Calculated properties

According to PET-MAD-S 1.6 (machine-learned potential), InTa4Se4S4 (F-43m) has a bulk modulus of 64 GPa.

At the PBEsol level, Zn2Ag2Au3 (C2/m) shows a bulk modulus of 137 GPa.

According to PBEsol, Ru6NbTi5 (Immm) has a bulk modulus of 239 GPa.

According to Stillinger-Weber (force field), ordered Cd0.25Hg0.75Se0.5Te0.5 (R3m) has a bulk modulus of 47 GPa.

According to PBEsol, PdRa2O3 (Immm) has a bulk modulus of 92 GPa.

According to PBEsol, HfTe4 (P4/mcc) has a bulk modulus of 30 GPa.

According to rVV10, Bi2Sb2STe5 (P2/m) has a bulk modulus of 33 GPa.

According to r2SCAN, Tl2Zn3Se6 (R3) has a bulk modulus of 42 GPa.

According to LDA, NaCl-type zinc selenide has a bulk modulus of 90 GPa. In experiments on ZnSe (F-43m), the bulk modulus is 59 GPa (polycrystal, 298 K).

According to EAM (force field), NiPd7Cu2 (Amm2) has a bulk modulus of 172 GPa.

At the PBEsol level, half-Heusler TiNiGe (F-43m) shows a bulk modulus of 161 GPa.

At the PET-OMat-S (machine-learned potential) level, Pt2La3Si4 (C2/m) shows a bulk modulus of 93 GPa.

At the PBEsol level, Ir5Ta (Cmmm) shows a bulk modulus of 359 GPa.

According to SevenNet-l3i5 (machine-learned potential), AlGa4N2AsP2 (Pm) has a bulk modulus of 88 GPa.

At the HSE06 level, TlAgO2 (R-3m) shows a bulk modulus of 107 GPa.

According to r2SCAN, Hf3Pt2Ag3 (P-62m) has a bulk modulus of 140 GPa.